Simulation summary

compound  symmetry  case  functional  energy relative to the unstrained cell [meV/atom]  mean in-plane stress, positive in tension [GPa]
Cd₂SeTe  R3m  under biaxial strain of -1.2% in the (0001) plane  PET-OMat-S+D3(BJ) (machine-learned potential)  1.967  -0.842